We ran Boltzmann equation in PET-MAD, on a structure that the potential relaxed and DFT didn't on monoclinic BaCo₂O₄ (P2₁/m) (temperature: 300) and found that its average lattice thermal conductivity at 300 K from the Boltzmann transport equation with a machine-learned potential is 21.89 W m⁻¹ K⁻¹, its lattice thermal conductivity along the most conductive direction at 300 K from the Boltzmann transport equation with a machine-learned potential is 31.61 W m⁻¹ K⁻¹, its LTC in the most thermally resistive direction at 300 K from the phonon Boltzmann equation with MLIP force constants is 5.52 W m⁻¹ K⁻¹, its max-to-min anisotropy ratio of the phonon thermal conductivity at 300 K from BTE calculations with a machine-learned force field is 5.73, its MLIP-BTE average κ_lat at 300 K with no isotope scattering is 21.93 W m⁻¹ K⁻¹ and its MLIP-BTE average phonon linewidth normalized by frequency at 300 K is 0.90 %. We ran Boltzmann equation in PET-MAD, on a structure that the potential relaxed and DFT didn't on Ga2Sn2GeO3N4 (P63/mmc) (temperature: 300) and found that its average lattice thermal conductivity at 300 K from the Boltzmann transport equation with a machine-learned potential is 15.34 W m⁻¹ K⁻¹, its MLIP-BTE average κ_lat at 300 K with no isotope scattering is 15.81 W m⁻¹ K⁻¹, its MLIP-BTE average phonon linewidth normalized by frequency at 300 K is 1.75 %, its off-diagonal share of the lattice thermal conductivity at 300 K in an MLIP-based BTE calculation is 2.12 %, its MLIP-BTE ratio of four-phonon to total scattering for heat-conducting modes at T = 300 K is 3.2 % and its Λ50 at 300 K (phonon BTE, MLIP) is 52.4 nm. We ran Boltzmann equation in PET-MAD, on a structure that the potential relaxed and DFT didn't on CuGaGe2P4 (I-4) (temperature: 300) and found that its average lattice thermal conductivity at 300 K from the Boltzmann transport equation with a machine-learned potential is 34.17 W m⁻¹ K⁻¹, its lattice thermal conductivity along the most conductive direction at 300 K from the Boltzmann transport equation with a machine-learned potential is 34.44 W m⁻¹ K⁻¹, its LTC in the most thermally resistive direction at 300 K from the phonon Boltzmann equation with MLIP force constants is 33.61 W m⁻¹ K⁻¹, its max-to-min anisotropy ratio of the phonon thermal conductivity at 300 K from BTE calculations with a machine-learned force field is 1.02, its MLIP-BTE average κ_lat at 300 K with no isotope scattering is 36.07 W m⁻¹ K⁻¹ and its MLIP-BTE average phonon linewidth normalized by frequency at 300 K is 0.90 %. When orthorhombic Be₂TiGeN₄ (Pmn2₁) (temperature: 300, grain: 20) is calculated with Boltzmann equation in PET-MAD, on a structure that the potential relaxed and DFT didn't, the average lattice thermal conductivity at 300 K from the Boltzmann transport equation with a machine-learned potential is 33.43 W m⁻¹ K⁻¹, the lattice thermal conductivity along the most conductive direction at 300 K from the Boltzmann transport equation with a machine-learned potential is 39.47 W m⁻¹ K⁻¹, the LTC in the most thermally resistive direction at 300 K from the phonon Boltzmann equation with MLIP force constants is 29.42 W m⁻¹ K⁻¹, the max-to-min anisotropy ratio of the phonon thermal conductivity at 300 K from BTE calculations with a machine-learned force field is 1.34, the MLIP-BTE average κ_lat at 300 K with no isotope scattering is 36.09 W m⁻¹ K⁻¹ and the MLIP-BTE average phonon linewidth normalized by frequency at 300 K is 0.49 %.